Simulation summary

Task: estimate the HSE06 on r²SCAN+rVV10 geometries result for t-phase ZrO2 (space group P42/nmc) with 12.5 cation% Ti (epitaxially strained to the (111) plane of the polar phase at 0% biaxial strain, in its own lowest-energy orientation, single Zr28Ti4O64 SQS) (remark: not checked against measurements; the tetragonal cell is distorted, and is tetragonal only on average).
Answer: calculated band gap (counting any defect levels) 4.9 eV

Q: What does HSE06 on r²SCAN+rVV10 geometries give for Ca/Ta co-doped rocksalt GaN with 33.3% Ca and 16.7% Ta on the cation sites (fully relaxed, single Ga24Ca16Ta8N48 SQS) (remark: this method missed its lab check)?
A: The calculated band gap (counting any defect levels) is 2.6 eV.